ordered In0.5Ga0.5P [P3m1, no. 156], neutral indium vacancy defect (site 1 of 2), 32-atom cell by HSE06+D3(BJ) -> calculated widest gap near the Fermi level 1.444 eV, calculated gap between filled and empty levels 0.000 eV; vs lab value: In0.5Ga0.5P (phase not stated): band gap = 1.83 eV (p-type)
wulfenite (PbMoO4) [I41/a, no. 88], tantalum replacing molybdenum, 1 in 4 by PBE (remark: doubtful: the moment doesn't fit the electron count, so bands are partly filled on this k-mesh) -> calculated widest gap near the Fermi level 2.191 eV, calculated gap between filled and empty levels 0.000 eV
C [R-3m, no. 166], under +0.5% of biaxial strain in the (111) plane by non-SCC DFTB (tight binding) -> calculated widest gap near the Fermi level 7.712 eV, calculated gap between filled and empty levels 7.712 eV; vs lab value: unstrained C (diamond, Fd-3m): band gap = 5.4 eV (298 K)
Si2GeO6 [C2], neutral Si-on-Ge antisite, 36-atom cell by HSE06@PBE -> calculated widest gap near the Fermi level 6.642 eV, calculated gap between filled and empty levels 6.642 eV